| Formula | Space group | System | Theory | Theoretical Eg [eV] |
|---|---|---|---|---|
| trigonal lanthanum yttriate | #156 | 1/1 superlattice | PBE0@PBE | 6.67 |
| MgZnCd2Te4 | P-4m2 | 2 + 2 superlattice | HSE06@PBE | 1.94 |